With r²SCAN, we obtain for orthorhombic CaLaRh2As2 (Imm2) a wavelength at the reflectance minimum of 700 nm and a reflectance R(λ_dip) of 50 %.
With r²SCAN, we obtain for tetragonal Au2PtIn (P4/mmm) a plasma energy ħω_p of 6.61 eV, a v_F,rms of 7.56 ×10⁵ m/s, a ρ_0 × λ of 9.70 ×10⁻¹⁶ Ω m², a plasma frequency along the direction where it is lowest of 5.57 eV, a largest principal plasma frequency of 7.08 eV and a best-axis ρλ of 9.34 ×10⁻¹⁶ Ω m².
With r²SCAN, we obtain for tetragonal CaTi2Rh2 (I4/mmm) a calcium 3d density of states at the Fermi energy per eV per calcium atom of 0.35, a titanium 3d density of states at the Fermi energy per eV per titanium atom of 1.39 and a rhodium 4d density of states at the Fermi energy per eV per rhodium atom of 0.23.
Calculations on monoclinic MgV4O8 (Cm) with r2SCAN+U yield a second-order elastic constant C11 of 181 GPa, a second-order elastic constant C12 of 97.4 GPa, a second-order elastic constant C13 of 101 GPa, a second-order elastic constant C22 of 302 GPa, a second-order elastic constant C23 of 102 GPa and a second-order elastic constant C33 of 182 GPa.
Calculations on Li6Fe5O12 (C2) with r2SCAN+U yield an average partial charge on lithium by Bader partitioning of 0.90 e, an average partial charge on iron by Bader partitioning of 1.93 e and an average partial charge on oxygen by Bader partitioning of -1.25 e.
Calculations on CaInGa2 (P4/mmm) with r²SCAN yield an imaginary part of the interband dielectric function at 3 eV of 5.3 and an imaginary part of the interband dielectric function at 5 eV of 3.7.
With r2SCAN+rVV10, we obtain for tetragonal LaPdBi2 (P4/nmm) a ħω_p (intraband, unscreened) of 4.16 eV, a minimum Drude plasma frequency over polarization directions of 2.53 eV, a lowest bulk plasmon energy of 12.30 eV, an α_s (opaque sample) of 41 %, a visible transmittance T_vis at a film thickness of 10 nm of 34 % and a bandwidth of hyperbolic dispersion of 0.00 eV.
Calculations on hexagonal Ba2Zn6Ga3 (P-62m) with r²SCAN yield a heat of formation of -0.3 eV atom⁻¹.